DFT results

With EAM (force field), we obtain for NiCo2Fe2 (space group I4mm) a shear modulus (VRH average) of 50.96 GPa, a VRH-averaged elastic modulus E of 137.4 GPa, an elastic stiffness constant C11 of 258.3 GPa, an elastic stiffness constant C12 of 55.01 GPa, an elastic stiffness constant C13 of 140.0 GPa and an elastic stiffness constant C33 of 170.0 GPa.
With PET-OMAD-S (machine-learned potential), we obtain for WSiAs (space group P4/nmm) a shear modulus (VRH average) of 75.25 GPa, a VRH-averaged elastic modulus E of 197.9 GPa, an elastic stiffness constant C11 of 212.4 GPa, an elastic stiffness constant C12 of 163.8 GPa, an elastic stiffness constant C13 of 133.4 GPa and an elastic stiffness constant C33 of 331.2 GPa.
With MACE-MPA-0 (machine-learned potential), we obtain for Sr2HfSnO6 (space group C2/m) a shear modulus (VRH average) of 80.95 GPa, a VRH-averaged elastic modulus E of 205.8 GPa, a ν_VRH of 0.271, a polycrystalline longitudinal elastic wave velocity vl of 6.133 km s⁻¹, a polycrystalline shear wave velocity of 3.437 km s⁻¹ and an elastic-constant Debye temperature TD of 475.1 K.
Experiment gives PtCo (phase not stated) a Young's modulus of 196.13 GPa (tempered after quenching, partly ordered). With PET-OMat-S (machine-learned potential), we obtain for PtCo (space group P6_3/mmc) a shear modulus (VRH average) of 95.67 GPa, a VRH-averaged elastic modulus E of 247.7 GPa, an elastic stiffness constant C11 of 354.9 GPa, an elastic stiffness constant C12 of 145.4 GPa, an elastic stiffness constant C13 of 115.7 GPa and an elastic stiffness constant C33 of 345.2 GPa.
With PET-OMat-S (machine-learned potential), we obtain for TiScLa2 (space group Pmm2) a shear modulus (VRH average) of 17.87 GPa, a VRH-averaged elastic modulus E of 45.71 GPa, a ν_VRH of 0.279, a polycrystalline longitudinal elastic wave velocity vl of 3.254 km s⁻¹, a polycrystalline shear wave velocity of 1.801 km s⁻¹ and an elastic-constant Debye temperature TD of 196.9 K.
With LDA, we obtain for MgKCsSe2 (space group P-4m2) a shear modulus (VRH average) of 9.66 GPa, a VRH-averaged elastic modulus E of 26.03 GPa, an elastic stiffness constant C11 of 39.47 GPa, an elastic stiffness constant C12 of 23.07 GPa and an elastic stiffness constant C13 of 20.24 GPa.
Calculations on Zn2Co3Fe3C2 (space group P4mm) with SevenNet-l3i5 (machine-learned potential) yield a shear modulus (VRH average) of 52.38 GPa, a VRH-averaged elastic modulus E of 143.9 GPa, an elastic stiffness constant C11 of 284.5 GPa, an elastic stiffness constant C12 of 123.9 GPa, an elastic stiffness constant C13 of 139.5 GPa and an elastic stiffness constant C33 of 352.5 GPa.
Calculations on MgSnO3 (space group Pm-3m) with MACE-MPA-0 (machine-learned potential) yield a shear modulus (VRH average) of 81.13 GPa, a VRH-averaged elastic modulus E of 208.9 GPa, an elastic stiffness constant C11 of 312.2 GPa, an elastic stiffness constant C12 of 89.83 GPa and an elastic stiffness constant C44 of 65.58 GPa.
Calculations on V6FePt (space group Pm-3) with SevenNet-l3i5 (machine-learned potential) yield a shear modulus (VRH average) of 55.08 GPa, a VRH-averaged elastic modulus E of 152.3 GPa, an elastic stiffness constant C11 of 284.6 GPa, an elastic stiffness constant C12 of 182.2 GPa, an elastic stiffness constant C44 of 57.83 GPa and a ν_VRH of 0.383.
With MACE-MPA-0 (machine-learned potential), we obtain for InLiCs2I6 (space group P4/mmm) (remark: doubtful: it relaxed to a cell whose proportions differ from the given one's by over 8%) a shear modulus (VRH average) of 5.21 GPa, a VRH-averaged elastic modulus E of 13.45 GPa, an elastic stiffness constant C11 of 29.89 GPa, an elastic stiffness constant C12 of 7.88 GPa, an elastic stiffness constant C13 of 6.30 GPa and an elastic stiffness constant C33 of 9.96 GPa.
Calculations on Ga3InN4 (space group P3m1) with PET-OMat-S (machine-learned potential) yield a shear modulus (VRH average) of 86.27 GPa, a VRH-averaged elastic modulus E of 216.4 GPa, an elastic stiffness constant C11 of 265.0 GPa, an elastic stiffness constant C12 of 89.26 GPa, an elastic stiffness constant C13 of 74.24 GPa and an elastic stiffness constant C33 of 318.2 GPa.
Calculations on SnGe (space group P3m1) with WC yield a shear modulus (VRH average) of 25.56 GPa, a VRH-averaged elastic modulus E of 65.76 GPa, an elastic stiffness constant C11 of 84.71 GPa, an elastic stiffness constant C12 of 35.99 GPa, an elastic stiffness constant C13 of 30.21 GPa and an elastic stiffness constant C33 of 99.72 GPa.
Experimentally, Se (P3221) has a shear modulus of 9 GPa and a Young's modulus of 24 GPa. With r2SCAN+rVV10, we obtain for t-elemental selenium a shear modulus (VRH average) of 11.41 GPa, a VRH-averaged elastic modulus E of 28.92 GPa and an E − E(P3121) of -0.01 meV atom⁻¹.
When Cu (Fm-3m) is measured, the shear modulus is 44 GPa (fcc), the Young's modulus is 129.8 GPa (fcc), the C11 is 168 GPa (fcc, single crystal), the C12 is 125 GPa (single crystal, 0 K), the C44 is 75 GPa (cubic, single crystal, 298 K) and the Poisson's ratio is 0.35 (fcc). With PET-OMat-S (machine-learned potential), we obtain for fcc copper a shear modulus (VRH average) of 48.79 GPa, a VRH-averaged elastic modulus E of 131.6 GPa, an elastic stiffness constant C11 of 177.6 GPa, an elastic stiffness constant C12 of 128.9 GPa, an elastic stiffness constant C44 of 77.43 GPa and a ν_VRH of 0.349.
Calculations on AlBNSb (space group P-6m2) with PET-OMAD-S+D3(BJ) (machine-learned potential) yield a shear modulus (VRH average) of 22.52 GPa, a VRH-averaged elastic modulus E of 62.75 GPa, an elastic stiffness constant C11 of 304.5 GPa, an elastic stiffness constant C12 of 188.8 GPa, an elastic stiffness constant C13 of 62.05 GPa and an elastic stiffness constant C33 of 53.49 GPa.
Calculations on MoW3Se6Te2 (space group Pmm2) with PET-OMat-S+D3(BJ) (machine-learned potential) yield a shear modulus (VRH average) of 33.62 GPa, a VRH-averaged elastic modulus E of 83.14 GPa and a ν_VRH of 0.236.